Relaxed structures from a DFT study of W on Hf's site next to Zr on Hf's site in HfO2 (P21/c)

They can include metastable forms, forms that only their symmetry keeps from distorting, and reference structures, such as a clean host or a free molecule. Many lattices were held, and may come from another functional. Learned potentials proposed many of the starting structures, and made any amorphous part.

A supercell with the defect (46 Hf, 96 O, 1 W and 1 Zr atoms, charge +1, net moment 1 μB), relaxed in HSE06:
144
Lattice="-4.2489 10.3633 -5.2169 4.2489 10.3633 5.2169 11.0918 -5.1816 -5.2374" pbc="T T T"
Hf 7.735 5.395 -8.926
O 6.166 6.515 -7.951
O 6.644 3.84 -7.734
O 6.641 9.03 -7.724
O 8.485 0.881 -7.052
O 8.485 11.236 -7.051
O 3.358 6.052 -7.039
O 8.481 6.059 -7.046
Hf 5.077 4.963 -6.763
Hf 5.08 10.152 -6.757
Hf 7.308 2.374 -6.32
Hf 2.197 7.562 -6.305
Hf 7.305 7.557 -6.315
O 9.008 -1.708 -6.028
O 3.906 3.461 -6.031
O 9.012 3.477 -6.019
O 3.911 8.649 -6.023
O 9.017 8.646 -6.034
O -1.204 8.651 -6.017
O 10.856 6.437 -5.351
O 10.857 11.621 -5.361
O 10.843 -3.925 -5.347
O 5.742 1.258 -5.35
O 10.852 1.262 -5.347
O 0.636 6.436 -5.338
O 5.73 6.434 -5.332
O 0.632 11.62 -5.337
O 5.737 11.628 -5.346
O 6.216 3.93 -5.123
O 1.113 9.107 -5.104
O 6.213 9.11 -5.102
O 8.043 1.724 -4.43
O 2.947 6.902 -4.421
O 8.047 6.893 -4.428
O -2.178 12.069 -4.425
O 2.939 12.084 -4.428
O 8.051 12.077 -4.44
Hf 4.651 2.803 -4.153
Hf 9.768 7.986 -4.157
Hf 9.766 13.169 -4.157
Hf 9.758 -2.373 -4.149
Hf 9.754 2.814 -4.145
Hf -0.462 7.99 -4.136
Hf 4.659 7.988 -4.143
Hf -0.468 13.157 -4.136
Hf 4.655 13.164 -4.143
Hf 6.867 0.221 -3.705
Hf 11.987 0.214 -3.714
Hf 1.756 5.401 -3.703
Hf 6.861 5.392 -3.729
Hf 11.986 5.4 -3.715
Hf 1.776 10.577 -3.689
Hf 6.885 10.582 -3.706
Hf 11.99 10.575 -3.717
Hf 6.873 15.763 -3.705
O 8.576 -0.872 -3.422
O 3.486 4.321 -3.43
O 8.573 4.331 -3.393
O -1.642 9.481 -3.4
O 3.52 9.494 -3.406
O 8.597 9.492 -3.425
O 3.482 14.684 -3.423
O 8.585 14.673 -3.428
O 5.305 1.336 -2.734
O 10.423 1.338 -2.741
O 0.194 6.517 -2.725
O 10.407 6.512 -2.736
O 5.358 6.559 -2.686
O 0.207 11.695 -2.725
O 5.315 11.679 -2.731
O 10.412 11.684 -2.74
O 5.297 16.888 -2.743
O 5.787 -1.334 -2.509
O 0.674 3.848 -2.498
O 5.792 3.853 -2.513
O 10.886 3.852 -2.504
O 0.678 9.031 -2.495
O 10.896 9.026 -2.512
O 0.681 14.211 -2.502
O 5.779 14.206 -2.508
O 5.863 8.985 -2.447
O 2.505 0.869 -1.821
O 7.615 0.884 -1.827
O 2.503 6.062 -1.823
O 7.555 6.113 -1.784
O 12.724 6.055 -1.83
O 2.523 11.228 -1.81
O 7.627 11.25 -1.829
O 2.523 16.443 -1.849
Hf 9.323 10.16 -1.558
Hf 4.221 -0.214 -1.528
Hf -0.895 4.967 -1.525
Zr 4.201 4.954 -1.535
Hf 9.352 4.959 -1.524
Hf -0.896 10.147 -1.525
Hf 4.241 10.124 -1.521
Hf -0.895 15.324 -1.529
Hf 4.223 15.329 -1.532
Hf 1.317 2.366 -1.088
Hf 6.44 2.376 -1.094
Hf 11.56 2.369 -1.104
W 6.461 7.52 -1.084
Hf 1.323 7.559 -1.081
Hf 11.555 7.556 -1.107
Hf 1.338 12.73 -1.087
Hf 6.439 12.736 -1.089
Hf 1.331 17.922 -1.09
O 3.037 3.449 -0.809
O 8.14 3.495 -0.801
O 13.268 3.465 -0.819
O 8.03 8.648 -0.839
O 3.042 8.65 -0.792
O 3.046 13.832 -0.806
O 4.952 6.486 -0.164
O 9.966 6.447 -0.135
O 4.882 11.593 -0.112
O 0.234 3.923 0.114
O 5.338 3.935 0.111
O 10.463 3.933 0.093
O 0.236 9.103 0.121
O 5.394 9.061 0.093
O 10.394 9.104 0.082
O 0.241 14.286 0.109
O 5.354 14.281 0.107
O 0.241 19.469 0.109
O 7.156 6.918 0.709
O 2.093 6.878 0.785
O 12.28 6.909 0.783
O 2.074 12.078 0.797
O 7.188 12.077 0.79
O 2.079 17.251 0.783
Hf 3.784 7.998 1.079
Hf 8.905 7.987 1.079
Hf 3.788 13.168 1.083
Hf 6.008 5.375 1.527
Hf 6.016 10.572 1.521
O 2.609 4.297 1.807
O 2.608 9.486 1.809
O 7.725 9.475 1.797
O 2.61 14.665 1.812
O 4.446 6.506 2.466
O 4.443 11.695 2.494
O 4.918 9.029 2.711
Hf 3.352 10.148 3.692
